epsilon-Bi$_2$O$_3$(001), 8.4 Å thick layer by DFT (PBE) -> electron affinity 4.59 eV
WN [P63/mmc], (10-10) surface, 4.9 Å film by DFT (PBE) -> WF 4.97 eV; vs measured: WN (phase not stated): work function = 5 eV (capacitor top electrode material)
SnBiSbTe$_4$ [R3m, no. 160], two-dimensional crystal, 1 ML by DFT-LDA -> formation enthalpy -0.15 eV per atom
wurtzite InN, carbon at the nitrogen position, 5.56% C-doped by revPBE+D3(BJ) (remark: doubtful: the moment doesn't fit the electron count, so bands are partly filled on this k-mesh) -> computed energy gap between occupied and unoccupied states 0.000 eV
Cd$_4$Te$_3$Se [P-43m, no. 215] by DFT (PBEsol) -> unit-cell edge length a 6.392 Å
zinc titanium oxide ZnTiO$_3$ [Pna2$_1$, no. 33] by DFT (PBE) (remark: without LO-TO splitting) -> highest-frequency Γ mode without LO–TO splitting 750 1/cm
gallium antimonide GaSb [I-4m2, no. 119] by r2SCAN meta-GGA -> electronic DOS in a window of about ±0.2 eV centered on the Fermi energy 0.354 states/eV per atom, mean Fermi velocity ⟨v$_F$⟩ 12.83 10⁵ m/s
Sn$_4$SeS$_7$ [P3m1, no. 156], two-dimensional crystal, 2 monolayers by optB86b-vdW (remark: doubtful) -> ionization potential 6.58 eV